DFT results

Compound & Space group & Functional & Remark & ΔH$_f$ [eV per atom] \\
\hline
MnIr$_2$ & #12 & HSE & not the ground state; doubtful & 0.62 \\
1T-silicon ditelluride & - & rVV10 & - & 0.13 \\
C$_{10}$H$_4$P$_2$S$_2$ & #14 & r2SCAN+D3(BJ) & - & 0.29 \\
Mg$_2$NiSe$_4$ & #74 & GGA-PBEsol & doubtful: it relaxed to a cell whose proportions differ from the given one's by over 8% & -0.62 \\